DFT results

amorphous InGaZnO4 with a low mass density of 5.53 g cm⁻³, O atom (bonded to 2 Ga and 1 Zn; 3.15 Å from the defect) at an O vacancy holding one H (charge +1; as H on metal; the missing O was bonded to 1 In, 2 Ga and 1 Zn; nearest metals Ga at 1.7 Å, In at 2.5 Å, Ga at 2.6 Å, Zn at 2.7 Å and Ga at 3.4 Å) by LAK on r²SCAN geometries (remark: such values missed their lab check; a learned potential made the glass) -> ¹⁷O C_Q 4.78 MHz